Computed values

Q: What does r²SCAN give for Sc2Mn3Ir (P63/mmc)?
A: The modulus of the Sc atomic spin moment with SO coupling is 0.23 Bohr magnetons and the total spin magnetization with SOC is 2.45 μB per formula unit.